Simulation summary

W (space group Pm3̄n, #223), interstitial Rh (Rhᵢ) diffusion; r2SCAN meta-GGA; Q_Bader(Rh), lowest-energy state -1.19 e; m_Rh, lowest-energy state 0 μ_B; defect relaxation volume in the ground state 21.3 Å³; closest Rh-W contact in the lowest-energy structure 2.31 angstrom
clean (111) surface of rhodium, surface Rh atom (bonded to H and 9 Rh; level with the adsorbate-free surface's top heavy atom; one of 2 alike) beside reacted MeSH (split into CH3S (on Rh) and H (on Rh)), areal coverage of 1.01 per square nanometer; r2SCAN on r2SCAN+rVV10 geometries (remark: other products may be lower); Q_Bader of Rh (ground state) -0.02 e; final-state partial charge on Rh from Bader analysis, including the charge of the core hole -0.14 e
RuTi (space group Pm3̄m, #221), vacancy-mediated migration of Rh, on the Ru sublattice, in a pair with one Ru vacancy; r2SCAN meta-GGA; Q_Bader(Rh), lowest-energy state -1.70 e; m_Rh, lowest-energy state 0 μ_B; defect relaxation volume in the ground state -3.2 Å³; closest Rh-Ti contact in the lowest-energy structure 2.66 angstrom; closest Rh-Ru contact in the lowest-energy structure 3.05 angstrom